DFT results

1. Ag4Mg6Y (P-6m2, hexagonal): r2SCAN wavelength of the dip in reflectivity 550 nm, reflectance R(λ_dip) 64 %
2. GaNi9Hf2 (P4/mmm, tetragonal): r2SCAN electric field gradient V_zz at Hf 1.35 ×10²¹ V/m², asymmetry parameter of the electric field gradient at Hf 0.00, Hf quadrupolar coupling constant C_Q (absolute value) 110 MHz, highest NQR transition frequency for Hf 23.6 MHz, electric field gradient V_zz at Ga -0.25 ×10²¹ V/m², asymmetry parameter of the electric field gradient at Ga 0.00
3. BiZn2Pd8 (C2/m, monoclinic): r2SCAN electric field gradient V_zz at Zn -1.64 ×10²¹ V/m², asymmetry parameter of the electric field gradient at Zn 0.70, Zn quadrupolar coupling constant C_Q (absolute value) 4.84 MHz, highest NQR transition frequency for Zn 1.35 MHz, electric field gradient V_zz at Bi -25.6 ×10²¹ V/m², asymmetry parameter of the electric field gradient at Bi 0.15
4. yttrium iron borate (YFe3(BO3)4) (P3_121, trigonal): HSE06 calculated bandgap 3.77 eV